Calculated properties

[DFT (r2SCAN)] tetragonal Co1 Cu1 Rh1 S4 (P4122): average volume per atom = 15.9 Å3/atom
[DFT (r2SCAN)] Ti4WIr3 (P4/mmm): ε2^inter(0.5 eV) = 53, ε2^inter(0.75 eV) = 46, ε2^inter(1 eV) = 38, ε2^inter(1.25 eV) = 36, ε2^inter(1.5 eV) = 35, ε2^inter(2 eV) = 23
[DFT (r2SCAN)] tetragonal As1 Ir2 La1 Sn1 (P4/nmm): formation energy = -0.81 eV per atom
[DFT (r2SCAN)] Y2GaAlGe (Pmmn): real permittivity ε′ at 633 nm = -1.1, Im(ε) at 633 nm = 16
[DFT (r2SCAN)] monoclinic C2 Fe1 La2 (C2/m): average QTAIM atomic volume of La = 22.2 Å3, average QTAIM atomic volume of Fe = 15.2 Å3, average QTAIM atomic volume of C = 15.8 Å3
[DFT (r2SCAN)] tetragonal Co1 Cr3 Pd12 (P4/mmm): dNN(Co–Pd) = 2.70 Å, shortest Pd–Pd distance = 2.70 Å, dNN(Cr–Pd) = 2.74 Å
[r2SCAN+rVV10] YAg2SnCl8 (P2/m): real permittivity ε′ at 633 nm = 3.0, Im(ε) at 633 nm = 0.44
[DFT (r2SCAN)] triclinic Au1 Ca1 F5 (P-1): distance to the convex hull = 68 meV per atom, cohesion energy = 3.89 eV per atom, calculated density = 4.64 g/cm³, formation energy E_f calculated with spin–orbit coupling (SOC) = -2.489 eV per atom